{"compound": "Sc4Pt2CuZn", "system": "(11-20) film, about 9 Å thick ({110} on the underlying cubic axes), with Au for the outermost Cu", "method": "r2SCAN", "DOS within ~0.2 eV of E_F [states/eV per atom]": 0.743}
{"compound": "Sc6Rh5Ge(001) surface", "space_group": "Immm, orthorhombic", "system": "d_slab = 6.8 Å", "method": "HSE06", "remark": "doubtful", "DOS within ~0.2 eV of E_F [states/eV per atom]": 0.322}
{"compound": "HoAuPb(110) surface", "space_group": "F-43m, cubic", "system": "d_slab = 4.8 Å", "method": "PBEsol+SOC", "DOS within ~0.2 eV of E_F [states/eV per atom]": 1.766, "largest atomic spin magnetic moment [μ_B]": 3.318, "maximum absolute site-resolved orbital moment m_orb [μ_B]": 3.633}
{"compound": "Y2NiIn", "system": "(110) slab, ~7 Å thick, indexed on the ordered crystal's axes, outermost In replaced by Ga", "method": "r2SCAN", "DOS within ~0.2 eV of E_F [states/eV per atom]": 0.757}